Simulation summary

Within HSE06 with independent particles, Bi2S3 (R-3m) (wavelength: 589) is found to have an ion-clamped IPA dielectric constant computed on HSE06 bands of 12.22. In experiments on Bi2S3 (orthorhombic, Pnma), the electronic permittivity is 10.9.
Within HSE06 with independent particles, GeS3 (P21/m) (wavelength: 589) is found to have an ion-clamped IPA dielectric constant computed on HSE06 bands of 9.79.
orthorhombic Cd2HgSSe2 (No. 36) (wavelength: 589) was studied in HSE06 with independent particles, where its ion-clamped IPA dielectric constant computed on HSE06 bands equals 6.13.